When Ru₃Se₈ (R3̄) is calculated with r²SCAN, the logarithmic derivative of the magnetic moment with respect to volume is 20.8 and the bulk modulus of elasticity is 86.8 GPa.
When Sr₁₀Bi₃Sb₃ (P6̄2m) is calculated with r²SCAN+rVV10, the logarithmic derivative of the magnetic moment with respect to volume is -0.15 and the bulk modulus of elasticity is 30.7 GPa.